DFT results

Task: estimate the HSE06 hybrid DFT result for substitutional Al on the Hg site (Al_Hg) (site 3 of 3) in BeHg3S4 in P1 (sublattice concentration 1/12).
Answer: theoretical max. energy gap near EF 1.348 eV and theoretical occupied-unoccupied gap 0.000 eV